Calculations on C12H18N4 (P21/c) with HSE06 yield a computed direct gap E_g^dir of 4.12 eV and a computed E_g^SOC of 4.05 eV.